When O interstitial in amorphous InGaZnO₄ (averaged over sites) is calculated with DD-PBE0 (remark: a learned potential made the glass; not checked against measurements; it may sooner change its charge at most sites; a lower hop is often missed), the lowest single-hop barrier (charge 0, the O-O bond passes to another pair of O) is 1.38 eV.
When F_i defect in amorphous In-Ga oxide, cation ratio In:Ga = 1:1 (mean over 3 sites with 2 In around the defect's anion) is calculated with DFT-HSE06 (remark: a learned potential made the glass; not checked against measurements; a lower hop is often missed; one hop doesn't show how mobile it is), the lowest single-hop migration barrier of F, charge -1 is 1.20 eV.
When interstitial Cl in a non-crystalline In-Ga-Zn mixed oxide (In:Ga:Zn = 1:1:4 by moles of metal) (averaged over sites) is calculated with DFT-r2SCAN (remark: a learned potential made the glass; not checked against measurements; a lower hop is often missed; one hop doesn't show how mobile it is), the lowest single-hop migration barrier of Cl, charge -1 is 1.51 eV.
We ran DFT-HSE06 on interstitial H in a non-crystalline In-Ga-Zn mixed oxide (In:Ga:Zn = 1:1:2 by moles of metal) (8-site average, local environment 1 Ga + 1 Zn) (remark: a learned potential made the glass; not checked against measurements; in r2SCAN it would probably ionise first at some sites) and found that its min. hopping barrier (single hop), H moving among metals, charge state -1 is 0.66 eV.